At the MACE-MPA-0 (machine-learned potential) level, ordered GaP0.4As0.2Sb0.4 [R3m] shows a min. optical phonon freq. at Γ (imag. as negative) of 36.23 cm^-1.

At the MS2 level, RhSi2 [I4/mcm] shows a DOS near EF (about ±0.4 eV) of 0.308 states/eV per atom.